Compound & Space group & System & Theory & Remark & Result \\
\hline
amorphous InGaZnO$_4$ (a-InGaZnO$_4$) & - & O atom (bonded to 1 Ga and 2 Zn; 3.46 Å from the defect) at an O vacancy (charge +2; the missing O was bonded to 1 Ga and 2 Zn; nearest metals Zn at 2.3 Å, Zn at 3.0 Å, Ga at 3.4 Å, Zn at 3.5 Å and Ga at 3.6 Å) & HSE06 on r2SCAN geometries & such values missed their lab check; a learned potential made the glass; includes a lasting rearrangement of the glass & quadrupole coupling C_Q of ¹⁷O 4.54 MHz \\
orthorhombic Sn$_2$Li$_7$ & Cmmm, orthorhombic & r2SCAN structure, axes c < a < b & LAK + Boltzmann transport with a constant relaxation time & the same calculation in r2SCAN missed its lab check on Hall coefficients for a constant mean free path; a component's sign depends on the scattering that is assumed; so anisotropic that a polycrystal's value can lie far from the mean & ordinary weak-field Hall coefficient at 295 K (negative if electron-like) (field along a) -2.78 ×10⁻¹⁰ m³/C; ordinary weak-field Hall coefficient at 295 K (negative if electron-like) (field along b) -0.239 ×10⁻¹⁰ m³/C; ordinary weak-field Hall coefficient at 295 K (negative if electron-like) (field along c) -12.2 ×10⁻¹⁰ m³/C; ordinary weak-field Hall coefficient at 295 K (negative if electron-like) (averaged over directions) -5.09 ×10⁻¹⁰ m³/C \\
Ag self-diffusion along the Σ11 (113)[1-10] symmetric tilt grain boundary in fcc Ag & - & - & DFT-PBEsol & the same calculation in r2SCAN missed its lab check & formation energy of the Ag vacancy 0.89 eV; formation energy of the Ag self-interstitial 2.06 eV \\
gas-phase dissociative electron attachment e⁻ + SiEt3Cl → SiEt3 + Cl⁻ & - & - & PBE0-D3(BJ)//ωB97X-D3(BJ) & not checked against measurements & thermochemical threshold energy at 0 K 1.46 eV \\